First-principles data

formula	space group	case	functional	remark	result
gas-phase reaction GeCl3(NHiPr) → GeCl3(NH2) + propene	-	-	PBE0-D3(BJ)	not checked against measurements	ΔH_rxn at 298 K 81.8 kJ/mol; reaction entropy at 298 K and 1 bar 182 J/(mol K)
hydroxyl-covered (0001) face of alpha-Al2O3 bearing 15.3 bridged OH groups per square nanometre	-	N atom (bonded to 2 C and Zr; accepting an H bond from O; one of 4 alike) of intact adsorbed Zr(NEtMe)4, coverage 0.73 per nm²	r2SCAN ΔSCF on r2SCAN+rVV10 geometries	its lab check passed, but had no case like this	N 1s core ionization energy (relative to the vacuum level of the surface with no adsorbate, calibrated using one experimental peak) 401.86 eV
GeP3	R-3m	r2SCAN structure	r2SCAN with spin–orbit coupling + Boltzmann transport with a constant relaxation time	the same calculation in r2SCAN missed its lab check on Hall coefficients for a constant mean free path	ordinary RH (B ∥ a, B → 0, 295 K) -5.39 ×10⁻¹⁰ m³/C; low-field ordinary Hall coefficient RH at 295 K for B ∥ c -4.60 ×10⁻¹⁰ m³/C; orientation-averaged normal Hall coefficient at 295 K (low field, negative for n-type conduction) -5.13 ×10⁻¹⁰ m³/C
amorphous Ta2O5 with 4.7 OH per nm²	-	bis(ethylcyclopentadienyl)ruthenium adsorbed on a full inhibitor layer of butanethiol (bound by BuSH + OH* → C4H9S* + H2O; 3.1 per nm²), 1.27 nm² cell	transition-state theory on optB88-vdW//r2SCAN+rVV10	not checked against measurements; one patch of a glass that a learned potential made; the slab has a lower form; with estimated vibrations	Arrhenius activation energy of molecular desorption at 250 °C 0.96 eV; log10 of the molecular desorption rate constant in s⁻¹ at 150 °C 6.8; log10 of the molecular desorption rate constant in s⁻¹ at 250 °C 9.0; log10 of the molecular desorption rate constant in s⁻¹ at 350 °C 10.5